First-principles data

Q: What does r2SCAN+rVV10//rev-vdW-DF2 give for the surface reaction NH₃* + Cl* ⟶ NH₂* + HCl* on the Al/Rh-terminated RhAl(110) slab (remark: not checked against measurements)?
A: The reaction energy E_rxn, non-interacting separate adsorbates is 1.60 eV.

Q: What does DFT (PBEsol) give for HfO₂:Ba (Pca2₁, 9.38% cation-site substitution, 4.69% of O sites vacant for charge balance) (fully relaxed, one Hf₂₉Ba₃O₆₁ SQS, uniform switching through the tetragonal P4_2/nmc structure) (remark: the same calculation in r2SCAN+rVV10 missed its lab check; a more distorted form of the stress-free polar phase is lower; the tetragonal structure is no minimum here, so the path may pass by others; real films switch at far lower fields)?
A: The intrinsic coercive field from the maximum slope of the switching path, forward is 26.1 MV/cm and the intrinsic coercive field from max. dE/dP along the path, backward switching is 17.8 MV/cm.

Q: What does r2SCAN on HSE06 geometries give for B on Si's site next to interstitial Mn in diamond cubic Si [Fd-3m] (charge 0, spin 2, about Cs symmetry, nucleus: Si with 1 B at 2.08 Å and 3 Si at 2.39 Å, 4.32 Å from the atom with the most spin) (remark: the isotropic part lacks core polarization)?
A: The ²⁹Si Fermi contact term is -10.3 MHz and the ²⁹Si anisotropic hyperfine parameter b (with A∥ = a + 2b) is -0.66 MHz.

Task: estimate the optB88-vdW//rev-vdW-DF2 result for Mo(HF)NF₄* → MoNF₄* + HF* on the Mo/N-terminated β-Mo₂N(001) surface (remark: this method puts whole depositions too far uphill).
Answer: reaction energy E_rxn, non-interacting separate adsorbates -1.24 eV

Q: What does rev-vdW-DF2 give for Ru(CH₂CHCHCH₂)(CO)₂(ads) → Ru(CO)₂(ads) + CH₂CHCHCH₂(ads) on Ru(0001) (remark: this method missed its lab check; the saddle has no imaginary mode on a rigid slab)?
A: The ETS − EIS, with the adsorbed reactant as initial state is 0.30 eV.

Task: estimate the HSE06 on r2SCAN geometries result for an O atom (neighbours Ga at 1.83 Å (which has 4 O), Zn at 1.87 Å (4 O), Zn at 2.05 Å (5 O), Zn at 2.24 Å (5 O); 3.67 Å from the defect) at an O vacancy holding one H (charge -1; as H on metal; the missing O was bonded to 2 In and 1 Zn; nearest metals In at 2.0 Å, In at 2.1 Å, Zn at 2.4 Å, Ga at 2.8 Å and Ga at 2.9 Å) in amorphous InGaZnO4 (remark: such values missed their lab check; a learned potential made the glass; metals trap two of the electrons, and in HSE06 such forms are almost never as stable as charge +1; the sign means little, as η is near 1).
Answer: C_Q(¹⁷O) 1.88 MHz and quadrupolar asymmetry parameter ηQ 0.96

Task: estimate the rev-vdW-DF2 on r2SCAN+rVV10 geometries result for one Ti atom on free-standing pristine monolayer 1T-ZrS2 (remark: not checked against measurements; assumes that the spin changes freely).
Answer: permeation barrier across the sheet, referenced to the landing site 2.46 eV

Q: What does ωB97X-D3(BJ) give for gaseous MoFCl5 (name: pentachlorofluoromolybdenum)?
A: The Hirshfeld charge on Mo is 0.79 e, the Hirshfeld charge on F is -0.20 e, the minimum Hirshfeld atomic charge q(Cl) is -0.12 e and the most positive stockholder (Hirshfeld) charge of any Cl atom is -0.11 e.

Q: What does B3LYP-D4/C-PCM give for the aqueous cleavage of the Si-O bond of Si(NHSiH3)2(OH)-OSiH3 (a cluster model of silicon oxynitride) by HF (3 further explicit waters, etchant at 1 mol/L, associative path) (remark: this method missed its lab check)?
A: The Gibbs free energy at 25 °C of the upper point relative to the lower point (points taken from the ωB97M-V barrier) is 61.1 kJ mol⁻¹.

Task: estimate the r2SCAN meta-GGA result for a stack of nitrided SiO2 on Si(110) (at interface 2) (remark: one small model of the interface; the same calculation in HSE06 missed its lab check).
Answer: valence band offset, E_VBM(Si) − E_VBM(a-SiO₂) 3.07 eV and conduction band offset (CBO) of amorphous SiO₂ relative to Si, positive if the amorphous SiO₂ CBM is higher 2.53 eV

Task: estimate the DFT-LDA result for Y-substituted wurtzite AlN (41.7% cation-site substitution) (zero stress, one Al₂₈Y₂₀N₄₈ special quasirandom structure (SQS)).
Answer: static dielectric tensor component ε11 = ε22 at constant strain (3 ∥ c) 11.31 and clamped static relative permittivity along the c axis 14.92

Q: What does RPBE on rescaled r2SCAN geometries give for a freestanding 1.86 nm (111) film of Cu [Fm-3m, #225] (9 atomic layers thick, top surface covered by an ordered oxygen overlayer at 9 atoms nm⁻²) (remark: not checked against measurements)?
A: The E_ads per O atom (vs. ½ O₂, negative = exothermic, ZPE excluded) is -0.74 eV.

Q: What does PBE0-D3(BJ) on a saddle from the learned potential OrbMol-v2 give for gas-phase ligand exchange between RhH(CO)₄ and Al(CH₃)₃ to form Rh(CH₃)(CO)₄ and AlH(CH₃)₂ (remark: not checked against measurements; DFT didn't confirm this saddle)?
A: The saddle-point electronic energy on the singlet PES relative to the reactant asymptote is 165.8 kJ mol⁻¹.

Task: estimate the r2SCAN+rVV10 result for one Cu atom on free-standing monolayer h-BN with a Stone-Wales defect (at the transition state for passing through) (remark: the atom heals the defect).
Answer: h above the central plane of the sheet -2.29 Å, Bader effective charge of Cu, positive for electron loss 0.25 e, local magnetic moment on the Cu atom from Hirshfeld partitioning 0.50 Bohr magnetons, total spin moment M_tot 1 Bohr magnetons, d_min(Cu–N) 1.86 Å and energy required to deform the sheet 1.42 eV

Q: What does transition-state theory on rev-vdW-DF2//r2SCAN+rVV10 give for MoO2Br2 adsorbed on a full inhibitor layer of bis(dimethylamino)dimethylsilane (bound by SiMe2(NMe2)2 + H* → SiC4H12N* + C2H7N; 1.8 per nm²) on amorphous Al2O3 with 7.2 OH per nm² (1.11 nm² cell, gas at 10 Pa) (remark: not checked against measurements; one patch of a glass that a learned potential made; the slab has a lower form; with estimated vibrations)?
A: The log10 of the equilibrium fractional coverage by the intact molecule at 400 °C, ignoring reactions is -6.3.

Q: What does ωB97M-V/C-PCM//B3LYP-D4 give for silicon oxidation by aqueous H₂O₂ in the cluster approximation (Si-Si bond of SiH(OH)₂-SiH₃) (with 3 extra water molecules treated explicitly, 1 mol L⁻¹ etchant, oxidation via a multistep mechanism) (remark: this method missed its lab check; the change with temperature is unreliable)?
A: The log10 of the Eyring rate constant per bond (s⁻¹) at 80 °C and 1 M etchant is -2.7.

Q: What does optB88-vdW//rev-vdW-DF2 give for dissociation of adsorbed Si₂H₆ into 2 adsorbed SiH₃ on Rh(111) at a Cl precoverage of 6.0 nm⁻² (in-plane cell area 1.01 nm²) (remark: the same calculation in rev-vdW-DF2 missed its lab check on clean surfaces' barriers; a bond is so stretched that an adsorbate may be little more than its pieces; an adsorbed state may be short-lived; the path may rise further; only an estimate, as no saddle converged; further bonds break past the saddle)?
A: The reverse activation barrier from the separately adsorbed products is 2.86 eV.

Q: What does PBEsol on HSE06 geometries give for a divacancy (V2) in C [Fd-3m, #227] (q = 0, S = 1, approximate C2 symmetry) (remark: such values missed their lab check; the ground state is unsure; may be spin-contaminated; not corrected for spin contamination; values under 150 MHz may be the supercell's)?
A: The ZFS parameter D (spin-spin only) is 682 MHz and the spin-spin ZFS parameter abs(ESS) is 83 MHz.

Task: estimate the RPBE on rescaled r2SCAN geometries result for a freestanding 1.78 nm (111) film of Ir [Fm-3m, #225] (8 atomic layers thick, top surface covered by an ordered nitrogen overlayer at 7.8 atoms nm⁻²) (remark: not checked against measurements).
Answer: E_ads per N atom (vs. ½ N₂, negative = exothermic, ZPE excluded) 0.54 eV

Task: estimate the ωB97M-V//ωB97X-D3(BJ) result for dissociative electron attachment to gas-phase Si(O)H₂ yielding H⁻ and Si(O)H (remark: not checked against measurements).
Answer: 0 K thermochemical threshold energy 2.74 eV

Task: estimate the r2SCAN+rVV10 result for polar orthorhombic (Pca21) ZrO2 with Er on 6.25% of the cation sites and compensating vacancies on 1.56% of the O sites ((001) film at +2% biaxial strain, one quasi-random Zr30Er2O63 cell, single domain, axis 1 the long one and 3 along the polarization as counted from fluorite).
Answer: clamped-ion e33 0.56 C/m², e33 (internal-strain contribution) -2.63 C/m² and elastic stiffness coefficient C33, clamped-ion contribution 397 GPa

Task: estimate the DD-RSH-CAM result for a Nb substitutional on Mg in B1 MgO.
Answer: zero-phonon transition energy for electron capture by the q = +3 defect 4.73 eV, Franck–Condon relaxation energy on electron trapping by the +3 charge state 1.43 eV, average phonon energy for electron capture in charge state +3 89 meV, lower bound to the Huang-Rhys S factor for electron capture at a centre in charge state +3 16.1, classical barrier height Eb for radiationless electron capture at defect charge +3 1.90 eV and photoluminescence peak energy for radiative recombination of a conduction-band electron with the defect in charge state +3 3.30 eV

Q: What does PBEsol + Landauer transport give for the (20-23) twinning boundary in the WC-type phase of MoP (remark: the same calculation in r2SCAN missed its lab check on pure metals' clean boundaries)?
A: The specific resistance is 1.91 fΩ m², the mean electron reflectivity is 58.2 % and the specific Landauer conductance (per unit area) is 0.3043 ×10¹⁵ S/m².

Task: estimate the HSE06 hybrid DFT result for Mg and Ta co-doped wurtzite AlN (33.3% and 16.7% of cation sites, respectively) (zero stress, one Al₂₄Mg₁₆Ta₈N₄₈ special quasirandom structure (SQS)) (remark: the same calculation in r2SCAN+rVV10 missed its lab check).
Answer: ion-clamped dielectric constant perpendicular to c 4.72 and extraordinary component of the high-frequency dielectric tensor, E ∥ c 5.08